{"formula": "amorphous SiO2 with 4.1 F per nm²", "case": "ligand transfer F* + In(CH3)3 → CH3* + InF(CH3)2, which hands CH3 to a top Si atom (originally bonded to 3 O and 1 F), 1.45 nm² cell", "xc": "rev-vdW-DF2//r²SCAN+rVV10", "remark": "r2SCAN+rVV10 missed its lab check on barriers; one patch of a glass that a learned potential made; the surface is metastable, as it has a lower form", "E(TS) − E(adsorbed state) [eV]": 1.26, "transition-state energy relative to the separated reactants [eV]": 0.70, "activation energy of the reverse reaction, measured from the adsorbed products [eV]": 1.27, "overall barrier including desorption (largest rise from any state to a later one) [eV]": 1.26}